DFT results

With DFT (r2SCAN), we obtain for Nb2Si25C27 in R3m (long dopant–dopant distance) a minimum Nb–Nb separation of 5.385 Å.